Simulation summary

| Crystal | System | Method | Remark | Lowest diagonal component of the elastic dipole tensor in its principal axes, for charge state -1 and a Fermi level at the valence band edge (positive if it swells the crystal) [eV] | Median eigenvalue of P$_{ij}$ for q = -1 and E$_{F}$ = E$_{v}$ (positive = lattice expansion) [eV] | Largest principal elastic dipole component, q = -1, Fermi level referenced to and set at the VBM (positive sign for lattice dilation) [eV] |
|---|---|---|---|---|---|---|
| corundum (Al$_{2}$O$_{3}$) | pair made of a F dopant on an O site and a La dopant on an Al site (F$_{O}$–La$_{Al}$), most favourable atomic arrangement for each defect charge | DD-r2SCAN | not checked against measurements | 16.3 | 47.2 | 50.4 |